Simulation summary

Crystal  System  Theory  Remark  Result
clean W(110)  reaction C4H4N* + H2O → pyrrole + OH* at a full inhibitor layer of pyrrole (bound by pyrrole → C4H4N* + ½ H2; 4.7 per nm²), 1.48 nm² supercell  r2SCAN+rVV10  -  atoms-in-molecules (AIM) charge of the reacting N atom at the transition state -1.19 e; atoms-in-molecules (AIM) charge of the reacting O atom at the transition state -1.20 e; atoms-in-molecules (AIM) charge of the reacting H atom at the transition state 0.47 e
amorphous HfO₂ film surface with an areal OH density of 6.7/nm²  HfCl4 adsorbed on a full inhibitor layer of benzoic acid (bound by PhCOOH + OH* → C7H5O2* + H2O; 5.0 per nm²), less one molecule per cell,, 1.19 nm² supercell  r2SCAN+rVV10  not checked against measurements; one patch of a glass that a learned potential made  molecular adsorption energy, E(surface + molecule) − E(surface) − E(molecule) -0.53 eV
bare Ru(0001)  tricarbonyl(trimethylenemethane)ruthenium adsorbed on a full inhibitor layer of (tert-butyl)(dimethylamino)dimethylsilane (bound by SiMe2(tBu)(NMe2) → SiC8H20N* + ½ H2; 1.9 per nm²), less one molecule per cell,, 1.57 nm² cell  rev-vdW-DF2//r2SCAN+rVV10  not checked against measurements  molecular adsorption energy, E(surface + molecule) − E(surface) − E(molecule) -2.72 eV
TiN(100) (clean surface)  reaction Si(nPr)Cl3 → SiC3H7Cl2* + Cl* (Si(nPr)Cl3 = trichloro(propyl)silane), surface cell area 1.16 nm², p = 10 Pa  transition-state theory on rev-vdW-DF2//r2SCAN+rVV10  this method missed its lab check on sticking probabilities; its electronic state is in doubt  log10 of the net rate per site in s⁻¹ at 150 °C, ignoring competing reactions -0.6; log10 of the net rate per site in s⁻¹ at 250 °C, ignoring competing reactions 2.0; log10 of the net rate per site in s⁻¹ at 350 °C, ignoring competing reactions 1.9; log10 of the net rate per site in s⁻¹ at 450 °C, ignoring competing reactions 1.2